Simulation summary

Task: estimate the PBEsol result for the (100) SrPtGe₃ surface (space group No. 107) (d_slab = 9.0 Å).
Answer: surface formation energy 0.86 J m-2